TiMoS3Se (space group #156), neutral Ti monovacancy, supercell of 24 atoms / r2SCAN+D3(BJ) (remark: doubtful) / electronic density of states near the Fermi level (within about 0.4 eV): 0.083 states/eV per atom
Zr3Ru3VSi2 (10-10) surface (space group #189), thickness t = 5.7 Å / MACE-MPA-0 (machine-learned potential) / surface formation energy: 2.4 J/m²
2H-SnS2 (space group P-3m1), sheet, 2 layers / LDA (VWN) (remark: doubtful: it includes the strain energy of another functional's geometry) / cleavage energy Ecl: 0.2 J/m²
Li2AuGa (110) surface (space group #216), thickness t = 4.4 Å / LDA (remark: doubtful: it includes the strain energy of another functional's geometry) / surface formation energy: 0.8 J/m²
Re3Ni, (0001) film, about 9 Å thick / PBE / electron work function: 5.3 eV
cadmium(II) chloride (space group #166), 2D form, 2-layer-thick film / CHGNet 0.3.0+D3(BJ) (machine-learned potential) / cleavage energy Ecl: 0.2 J/m²
chromium arsenide (100) surface (space group #62), thickness t = 5.6 Å / r2SCAN (remark: doubtful: the cells may differ in a second way, such as a distortion that only some of them made, so their differences needn't come from the stated change) / electron work function: 5.3 eV
SbNbS4 (space group #187) / PBE / electronic density of states near the Fermi level (within about 0.4 eV): 0.546 states/eV per atom
PbSb2O6-type SrSb2O6 (space group P-31m), (10-11) surface, 3.5 Å film / LDA / conduction band minimum below the vacuum level: 4.9 eV
Ta2AsP (010) surface (space group #44), thickness t = 8.5 Å / PBE / electronic density of states near the Fermi level (within about 0.2 eV): 0.658 states/eV per atom
L12 AlNi3 / PBE / bulk modulus B0: 180 GPa; vs lab value: bulk modulus = 179.3 GPa (L1_2)
HfTiSi2 (010) surface (space group #11), thickness t = 9.2 Å / PW91 / electron work function: 3.7 eV
WMoN2 (space group #194) / PET-OMat-S (machine-learned potential) / elastic stiffness c44: 221.2 GPa
NdY (11-20) surface (space group #166), thickness t = 3.6 Å / PBE (remark: not the ground state) / surface formation energy: 1.0 J/m²
GaAlN2 (space group P3m1) / SevenNet-0+D3(BJ) (machine-learned potential) / bulk modulus B0: 195 GPa
ScBi3O4S2 (space group #38) / WC / calculated band-gap energy: 1.5 eV